Q: What does PBE give for InBAsSb [No. 160] (remark: doubtful)?
A: The elastic tensor component C44 is 32.75 GPa, the Poisson's ratio (Voigt–Reuss–Hill average) is 0.262, the hardness (Vickers, empirical estimate) is 5.252 GPa, the polycrystalline longitudinal sound velocity is 4.383 km s⁻¹, the shear sound speed (polycrystalline) is 2.488 km s⁻¹ and the θ_D from the mean sound velocity is 286.2 K.